Calculated properties

crystal; space group; case; method; remark; result
SrCaTe2; R-3m; (10-17) surface, ending in half a plane of Sr over Te; r2SCAN+rVV10; -; outer atoms move out from slab middle (Sr) -0.19 Å
ordered Mg0.25Hg0.75S; P-43m, #215; point defect Li_Mg; r2SCAN+rVV10 with HSE06 band edges; further charges may be stable; "transition level above valence band (+1/-1) 0.36 eV; transition level below conduction band (+1/-1) 1.01 eV"
famatinite-type Cu3SbSe4; -; Al in dilute solid solution; r2SCAN; "it replaces Sb; with a chemical potential of -0.5 eV for the replaced atom"; heat of solution from its element -2.64 eV
Sr5W3O14; Cc, #9; (001) face, top layer Sr, then Sr and O; r2SCAN; -; outer atoms move out from slab middle (Sr) -0.53 Å
Cu2Al2TeS3; C2; V on Cu's site; r2SCAN with HSE06 band edges; -; "transition level above valence band (+2/+1) 0.22 eV; transition level below conduction band (+2/+1) 2.16 eV; transition level above valence band (+1/0) 1.69 eV; transition level below conduction band (+1/0) 0.69 eV; transition level above valence band (0/-1) 2.14 eV; transition level below conduction band (0/-1) 0.24 eV"
sulvanite copper niobium selenide; P-43m, #215; (100) face, top layer a half-occupied layer of Cu, then 2 Se, from the bulk band edges; r2SCAN; -; ionization energy 4.7 eV
V3O6(AsO4); P-4m2, #115; -; r2SCAN+rVV10; -; "layer strain when freed -0.7 %; layer spacing in the crystal 4.17 Å; shortest contact between layers 2.59 Å"
Ca4SiN4; P21/c; Al on Si's site, in the growth that favours it most; r2SCAN with HSE06 band edges; further charges may be stable; formation energy with Fermi level in mid gap 0.69 eV
ErBi2O4Cl; P4/mmm, #123; point defect Zr_Er; HSE06; 4f levels left out; "transition level above valence band (+1/0) 2.45 eV; transition level below conduction band (+1/0) 0.00 eV"
strontium fluoroberyllate; P2_1/c, #14; (001) face, top layer F, then F, Sr and BeF; r2SCAN; -; calculated gap at face 7.96 eV
zinc-blende GaP; F-43m; Te on P's site next to a vacancy of P; HSE06; "Te_P–v_P can rearrange into a lower defect; v_P can rearrange into a lower defect"; "binding energy (positive if they attract) (Te_P(+1) + v_P(+1) → Te_P–v_P(+2)) 0.14 eV; binding energy (positive if they attract) (Te_P(+1) + v_P(-1) → Te_P–v_P(0)) 0.83 eV"
TbErAg2Se4; Cmm2; -; r2SCAN; -; "nearest neighbours (Ag–Se) 2.71 Å; nearest neighbours (Er–Se) 2.83 Å; nearest neighbours (Tb–Se) 2.86 Å"